Calculated properties

| compound | system | functional | remark | result |
|---|---|---|---|---|
| hydroxylated m-ZrO$_{2}$($\bar{1}$11) with 4.5 × 10¹⁴ bridging OH/cm² | reaction O-H* + Hf(NMe2)4 → O-Hf(NMe2)3* + HNMe2 (Hf(NMe2)4 = tetrakis(dimethylamido)hafnium) at a full inhibitor layer of acetic acid (bound by AcOH + OH* → C2H3O2* + H2O; 4.5 per nm²), less one molecule per cell,, 1.33 nm² surface unit cell, gas-phase pressure of 10 Pa | transition-state theory on ωB97M-V//r²SCAN+rVV10 | not checked against measurements; from a constrained structure, not a true saddle; with estimated vibrations | log10 of the net rate per site in s⁻¹, ignoring competing reactions (150 °C) 4.1; log10 of the net rate per site in s⁻¹, ignoring competing reactions (250 °C) 3.5; log10 of the net rate per site in s⁻¹, ignoring competing reactions (350 °C) 1.7 |
| a-HfO$_{2}$ with a surface OH coverage of 6.7 per nm² | reaction [C5H7O2]* + Hf(NMe2)4 → NMe2* + [C5H7O2]Hf(NMe2)3* (Hf(NMe2)4 = tetrakis(dimethylamido)hafnium) at a full inhibitor layer of acetylacetone (enol) (bound by Hacac + OH* → C5H7O2* + H2O; 3.3 per nm²), 1.19 nm² surface unit cell, gas-phase pressure of 10 Pa | transition-state theory on rev-vdW-DF2//r²SCAN+rVV10 | not checked against measurements; a product has no bond to the surface, and might desorb; from a constrained structure, not a true saddle; one patch of a glass that a learned potential made; with estimated vibrations | log10 of the net rate per site in s⁻¹, ignoring competing reactions (150 °C) -26.5; log10 of the net rate per site in s⁻¹, ignoring competing reactions (250 °C) -22.7; log10 of the net rate per site in s⁻¹, ignoring competing reactions (350 °C) -20.1 |
| a-SiO$_{2}$ with a surface OH coverage of 4.1 per nm² | reaction [C4H9O3P]H* + MoCl5 → [C4H9O3P]MoCl4* + HCl at a full inhibitor layer of butylphosphonic acid (bound by BuPO3H2 + OH* → PC4H10O3* + H2O; 3.4 per nm²), 1.45 nm² surface unit cell, gas-phase pressure of 10 Pa | transition-state theory on optB88-vdW//r²SCAN+rVV10 | not checked against measurements; a chelated product may be lower; an unconfirmed saddle; one patch of a glass that a learned potential made; the slab has a lower form; with estimated vibrations | log10 of the net rate per site in s⁻¹, ignoring competing reactions (250 °C) 1.8; log10 of the net rate per site in s⁻¹, ignoring competing reactions (400 °C) 1.3; log10 of the net rate per site in s⁻¹, ignoring competing reactions (550 °C) 1.0 |
| clean Mo(110) | reaction MoCp2H2 → MoH(C5H5)2* + H* (MoCp2H2 = bis(cyclopentadienyl)dihydridomolybdenum) at a full inhibitor layer of butanethiol (bound by BuSH → C4H9S* + ½ H2; 5.9 per nm²), 1.54 nm² surface unit cell, gas-phase pressure of 10 Pa | transition-state theory on r²SCAN+rVV10 | not checked against measurements; from a constrained structure, not a true saddle; the final products' energy is unknown; the inhibitors move aside, over an unknown barrier; the top may be a constrained point on the way into the layer; with estimated vibrations | log10 of the net rate per site in s⁻¹, ignoring competing reactions (150 °C) -41.4; log10 of the net rate per site in s⁻¹, ignoring competing reactions (250 °C) -33.7; log10 of the net rate per site in s⁻¹, ignoring competing reactions (350 °C) -28.4 |
| a-Al$_{2}$O$_{3}$ with a surface OH coverage of 7.2 per nm² | reaction O-H* + MoO2Br2 → O-MoO2Br* + HBr at a full inhibitor layer of acetic acid (bound by AcOH + OH* → C2H3O2* + H2O; 5.4 per nm²), 1.11 nm² surface unit cell, gas-phase pressure of 10 Pa | transition-state theory on HSE06-D3(BJ)//r²SCAN+rVV10 | not checked against measurements; one patch of a glass that a learned potential made; the reference layer relaxed to a lower form; the slab has a lower form; with estimated vibrations | log10 of the net rate per site in s⁻¹, ignoring competing reactions (250 °C) -8.4; log10 of the net rate per site in s⁻¹, ignoring competing reactions (400 °C) -6.6; log10 of the net rate per site in s⁻¹, ignoring competing reactions (550 °C) -5.5 |
| clean Ru(0001) | reaction HfCp(NMe2)3 → C11H22HfN3* + H* (by C-H scission; HfCp(NMe2)3 = (cyclopentadienyl)tris(dimethylamido)hafnium) at a full inhibitor layer of iodoethane (bound by EtI → C2H4* + I* + ½ H2; 2.5 per nm²), 1.57 nm² surface unit cell, gas-phase pressure of 10 Pa | transition-state theory on optB88-vdW//r²SCAN+rVV10 | not checked against measurements; a product has no bond to the surface, and might desorb; an unconfirmed saddle; assumes that the H is carried off; with estimated vibrations | log10 of the net rate per site in s⁻¹, ignoring competing reactions (150 °C) -3.6; log10 of the net rate per site in s⁻¹, ignoring competing reactions (250 °C) -4.2; log10 of the net rate per site in s⁻¹, ignoring competing reactions (350 °C) -4.7 |
| clean W(110) | reaction MoOF4 → MoF4* + O* at a full inhibitor layer of acetylacetone (enol) (bound by Hacac → C5H7O2* + ½ H2; 2.7 per nm²), less one molecule per cell,, 1.48 nm² surface unit cell, gas-phase pressure of 10 Pa | transition-state theory on rev-vdW-DF2//r²SCAN+rVV10 | not checked against measurements; its electronic state is in doubt; with estimated vibrations | log10 of the net rate per site in s⁻¹, ignoring competing reactions (250 °C) 4.2; log10 of the net rate per site in s⁻¹, ignoring competing reactions (400 °C) 4.0; log10 of the net rate per site in s⁻¹, ignoring competing reactions (550 °C) 3.6 |
| a-TiO$_{2}$ with a surface OH coverage of 4.1 per nm² | reaction [C6H5N]H* + Ru(EtCp)2 → [C6H5N]Ru(EtCp)* + EtCpH (Ru(EtCp)2 = bis(ethylcyclopentadienyl)ruthenium) at a full inhibitor layer of aniline (bound by aniline + OH* → C6H6N* + H2O; 2.7 per nm²), less one molecule per cell,, 1.46 nm² surface unit cell, gas-phase pressure of 10 Pa | transition-state theory on HSE06-D3(BJ)//r²SCAN+rVV10 | not checked against measurements; an unconfirmed saddle; one patch of a glass that a learned potential made; the separated products may be too high; with estimated vibrations | log10 of the net rate per site in s⁻¹, ignoring competing reactions (150 °C) -16.4; log10 of the net rate per site in s⁻¹, ignoring competing reactions (250 °C) -13.2; log10 of the net rate per site in s⁻¹, ignoring competing reactions (350 °C) -11.1 |
| bare TiN(100) | reaction Mo(NtBu)2(NMe2)2 → Mo(NtBu)2(NMe2)* + NMe2* (Mo(NtBu)2(NMe2)2 = bis(tert-butylimido)bis(dimethylamido)molybdenum) at a full inhibitor layer of butanethiol (bound by BuSH → C4H9S* + ½ H2; 5.6 per nm²), 1.78 nm² cell, gas at 10 Pa | transition-state theory on rev-vdW-DF2//r²SCAN+rVV10 | not checked against measurements; a surface atom is drawn up, over an unknown barrier; from a constrained structure, not a true saddle; its electronic state is in doubt; the final products' energy is unknown; the reference layer relaxed to a lower form; with estimated vibrations | log10 of the net rate per site in s⁻¹, ignoring competing reactions (150 °C) -78.8; log10 of the net rate per site in s⁻¹, ignoring competing reactions (250 °C) -65.1; log10 of the net rate per site in s⁻¹, ignoring competing reactions (350 °C) -55.8 |
| beta-Si$_{3}$N$_{4}$ (0001) with 6.0 OH and 6.0 NH groups per nm² | reaction O-H* + Ru(EtCp)2 → O-Ru(EtCp)* + EtCpH (Ru(EtCp)2 = bis(ethylcyclopentadienyl)ruthenium), 1.50 nm² surface unit cell, gas-phase pressure of 10 Pa | transition-state theory on r²SCAN+rVV10 | this method missed its lab check on sticking probabilities; the slab has a lower form | log10 of the net rate per site in s⁻¹, ignoring competing reactions (150 °C) -18.9; log10 of the net rate per site in s⁻¹, ignoring competing reactions (250 °C) -14.3; log10 of the net rate per site in s⁻¹, ignoring competing reactions (350 °C) -11.2; log10 of the net rate per site in s⁻¹, ignoring competing reactions (450 °C) -9.0 |
| a-MoO$_{3}$ with 4.1 OH/nm² (Mo native oxide model) | reaction [C2H5O]* + MoCl5 → Cl* + [C2H5O]MoCl4 at a full inhibitor layer of ethanol (bound by EtOH + OH* → C2H5O* + H2O; 3.4 per nm²), 1.46 nm² surface unit cell, gas-phase pressure of 10 Pa | transition-state theory on rev-vdW-DF2//r²SCAN+rVV10 | not checked against measurements; from a constrained structure, not a true saddle; in the adsorbed product the ligand only bridges to the surface; one patch of a glass that a learned potential made; the products lie above the transition state; with estimated vibrations | log10 of the net rate per site in s⁻¹, ignoring competing reactions (250 °C) 3.9; log10 of the net rate per site in s⁻¹, ignoring competing reactions (400 °C) 3.1; log10 of the net rate per site in s⁻¹, ignoring competing reactions (550 °C) 2.6 |
| Cu2O(100) with 5.6 bridging OH per nm² (a model of copper's native oxide) | reaction [C6H6N]* + Ru(EtCp)2 → EtCp* + [C6H6N]Ru(EtCp) (Ru(EtCp)2 = bis(ethylcyclopentadienyl)ruthenium) at a full inhibitor layer of aniline (bound by aniline + OH* → C6H6N* + H2O; 4.2 per nm²), 1.43 nm² cell, gas at 10 Pa | transition-state theory on rev-vdW-DF2//r²SCAN+rVV10 | not checked against measurements; a surface atom is drawn up, over an unknown barrier; from a constrained structure, not a true saddle; the final products' energy is unknown; with estimated vibrations | log10 of the net rate per site in s⁻¹, ignoring competing reactions (150 °C) -56.6; log10 of the net rate per site in s⁻¹, ignoring competing reactions (250 °C) -45.9; log10 of the net rate per site in s⁻¹, ignoring competing reactions (350 °C) -38.5 |
| clean Cu(111) | reaction AlEt3 → C6H14Al* + H* (by C-H scission; AlEt3 = triethylaluminium), 0.88 nm² surface unit cell, gas-phase pressure of 10 Pa | transition-state theory on r²SCAN+rVV10 | this method missed its lab check on sticking probabilities; assumes that the H is carried off; crowded by its periodic images | log10 of the net rate per site in s⁻¹, ignoring competing reactions (150 °C) 3.3; log10 of the net rate per site in s⁻¹, ignoring competing reactions (250 °C) 4.2; log10 of the net rate per site in s⁻¹, ignoring competing reactions (350 °C) 3.7; log10 of the net rate per site in s⁻¹, ignoring competing reactions (450 °C) 3.2 |
| Si(100)-(2×1):H with one H per dimer atom | reaction Si-H* + Ru(chd)(CO)3 → Si-Ru(CO)3(chd·H)* (Ru(chd)(CO)3 = tricarbonyl(1,3-cyclohexadiene)ruthenium), 1.18 nm² surface unit cell, gas-phase pressure of 10 Pa | transition-state theory on r²SCAN+rVV10 | this method missed its lab check on sticking probabilities; the product can fall back, so it assumes a further step that takes 1 s; the saddle may be that of another motion; with estimated vibrations | log10 of the net rate per site in s⁻¹, ignoring competing reactions (150 °C) -11.1; log10 of the net rate per site in s⁻¹, ignoring competing reactions (250 °C) -11.5; log10 of the net rate per site in s⁻¹, ignoring competing reactions (350 °C) -11.8; log10 of the net rate per site in s⁻¹, ignoring competing reactions (450 °C) -12.0 |
| a-Ta$_{2}$O$_{5}$ with a surface OH coverage of 4.7 per nm² | reaction [C5H13O2Si]* + Ru(tmm)(CO)3 → [C5H13O2Si]Ru(tmm)(CO)2* + CO (Ru(tmm)(CO)3 = tricarbonyl(trimethylenemethane)ruthenium) at a full inhibitor layer of trimethoxy(propyl)silane (bound by Si(nPr)(OMe)3 + H* → SiC5H13O2* + CH4O; 1.6 per nm²), less one molecule per cell,, 1.27 nm² surface unit cell, gas-phase pressure of 10 Pa | transition-state theory on r²SCAN+rVV10 | not checked against measurements; an unconfirmed saddle; one patch of a glass that a learned potential made; the slab has a lower form; with estimated vibrations | log10 of the net rate per site in s⁻¹, ignoring competing reactions (150 °C) -17.1; log10 of the net rate per site in s⁻¹, ignoring competing reactions (250 °C) -14.0; log10 of the net rate per site in s⁻¹, ignoring competing reactions (350 °C) -11.8 |
| amorphous Si$_{2}$N$_{2}$O (1.7 NH$_{2}$/nm², 3.4 OH/nm², 3.4 NH/nm²) | reaction O-H* + HfCl4 → O-HfCl3* + HCl, 1.18 nm² surface unit cell, gas-phase pressure of 10 Pa | transition-state theory on ωB97M-V//r²SCAN+rVV10 | r2SCAN+rVV10 missed its lab check on sticking probabilities; includes a surface proton's move; its edge-sharing tetrahedra may be unusually reactive; one patch of a glass that a learned potential made; the adsorbed by-product has given its proton to another atom; the saddle may be that of another motion; the slab has a lower form | log10 of the net rate per site in s⁻¹, ignoring competing reactions (150 °C) 0.4; log10 of the net rate per site in s⁻¹, ignoring competing reactions (250 °C) 2.9; log10 of the net rate per site in s⁻¹, ignoring competing reactions (350 °C) 3.9; log10 of the net rate per site in s⁻¹, ignoring competing reactions (450 °C) 3.9 |
| a-InGaZnO$_{4}$ with a surface OH coverage of 6.9 per nm² | reaction [C4H9S]* + MoO2Cl2 → Cl* + [C4H9S]MoO2Cl at a full inhibitor layer of butanethiol (bound by BuSH + OH* → C4H9S* + H2O; 5.2 per nm²), less one molecule per cell,, 1.16 nm² surface unit cell, gas-phase pressure of 10 Pa | transition-state theory on HSE06-D3(BJ)//r²SCAN+rVV10 | not checked against measurements; an unconfirmed saddle; one patch of a glass that a learned potential made; the separated products may be too high; the slab has a lower form; with estimated vibrations | log10 of the net rate per site in s⁻¹, ignoring competing reactions (250 °C) 3.6; log10 of the net rate per site in s⁻¹, ignoring competing reactions (400 °C) 3.1; log10 of the net rate per site in s⁻¹, ignoring competing reactions (550 °C) 2.6 |